Computed values

We ran RPBE ΔSCF on r²SCAN+rVV10 geometries on an N atom (in C2H6N; bonded to 2 C, and to 2 Cu of the surface) of the adsorbed product of the step Ti(NMe2)4 → Ti(NMe2)3* + NMe2* on bare Cu(100) surface (surface concentration Γ = 0.99 nm⁻²) (remark: not checked against measurements; the product may have lower forms) and found that its core-level N 1s binding-energy shift (relative to N bonded to 2 C and Ti in gaseous Ti(NMe2)4, after adding the adsorbate-free surface's work function) is -0.51 eV.
We ran PBEsol on r²SCAN geometries on Ge interstitial in a-Zr41Si11N48 (geometry-optimized from the largest cavities, site average) (remark: the same calculation in r2SCAN missed its lab check; a learned potential made the glass; single hops understate the barrier to diffusion) and found that its barrier of the easiest single hop is 1.13 eV.
When polar orthorhombic (Pca21) ZrO2 with Ti on 12.5% of the cation sites ((001) film at 0% biaxial strain, one quasi-random Zr28Ti4O64 cell, uniform polarization reversal with the polar and spacer layers swapping roles) is calculated with r²SCAN+rVV10, the mean travel of the anions relative to the cations is 0.524 Å and the effective charge of an anion over its travel is -1.97 e.
We ran RPBE//r²SCAN+rVV10 on the etch step *Ga + *OH + HF(g) + NH3(g) → *Ga-F + H2O(g) + NH3(g) (HF turning OH into H2O, with NH3 as the proton's relay) on β-Ga2O3(010) hydroxylated to 5.8 terminal OH and 5.8 bridging OH per nm² (simulation cell of 1.37 nm²) (remark: not checked against measurements; a barrierless path may exist; a better way to the gas may need less; a higher saddle may lie on the way; no saddle was found) and found that its activation barrier (from the start of the path) is 1.00 eV and its overall barrier (largest rise from any state to a later one, desorption included) is 1.03 eV.